Calculated properties

DFT-r2SCAN predicts that an O atom (bonded to 2 In and 1 Ga; 3.81 Å from the defect) at an O vacancy holding one H (charge +1; as H on metal; the missing O was bonded to 1 Ga and 2 Zn; nearest metals Ga at 1.8 Å, Zn at 2.1 Å, Zn at 2.8 Å, In at 3.1 Å and Ga at 3.7 Å) in low-density a-InGaZnO4 (ρ = 4.75 g/cm³) (remark: not checked against measurements; a learned potential made the glass; without the cell's charged background, about 0.2 eV higher per unit of positive charge; with the core hole its sign may differ) has a ΔEB(O 1s, initial state) with respect to the pristine-film O average of 0.34 eV and an initial-state contribution to the O 1s binding energy shift, referenced to the same atom with no defect present of 0.08 eV.